sodium lutetium palladium fluoride NaLuPd2F8 (space group I422) by DFT-r2SCAN → average volume per atom 12.9 A^3/atom
ZrSnS4 (space group Pmn21) by r2SCAN+rVV10 → average QTAIM atomic volume of Zr 12.3 Å³, average QTAIM atomic volume of Sn 14.4 Å³, average QTAIM atomic volume of S 28.2 Å³
K2UBr6 (space group P-31m) by r2SCAN+rVV10 → CBM effective mass 17.00 m_0
Sc5Mg2RuIr2 (space group P4/mbm) by DFT-r2SCAN → DOS at the Fermi level (SOC included) 0.87 per eV per atom, cohesion energy calculated with SO coupling 4.77 eV/atom
rubidium sodium bromide Rb2NaBr3 (space group C2/c) by r2SCAN + SOC → magnitude of the valence-band spin splitting 0.00 meV, valence-band spin-splitting strength αv 0.00 eV Å, conduction-band spin splitting Δc 0.00 meV, coefficient α of the linear-in-k spin splitting in the conduction band 0.00 eV Å
La2Cu2In (space group Cmmm) by DFT-r2SCAN → La-5d N(EF) per eV per La atom 1.07, La-4f N(EF) per eV per La atom 0.13, Cu-3d N(EF) per eV per Cu atom 0.068, In-5s N(EF) per eV per In atom 0.045, In-5p N(EF) per eV per In atom 0.68
SbClF10 (space group Pbcm) by r2SCAN+rVV10 → principal EFG component Vzz at the Sb site -5.62 ×10²¹ V/m², EFG asymmetry (Sb) 0.21, abs(CQ) for Sb 73.8 MHz, maximum antimony nuclear quadrupole resonance (NQR) frequency 22.0 MHz, principal EFG component Vzz at the Cl site -20.3 ×10²¹ V/m², EFG asymmetry (Cl) 0.43
ThNiSn (space group F-43m) by DFT-r2SCAN → occupation n_6d per Th atom 3.0, barycentre of the filled part of the Th 6d band referenced to the valence band edge Ev -2.04 eV, occupation n_5f per Th atom 0.5, barycentre of the filled part of the Th 5f band referenced to the valence band edge Ev -1.44 eV, occupation n_3d per Ni atom 8.8, barycentre of the filled part of the Ni 3d band referenced to the valence band edge Ev -1.69 eV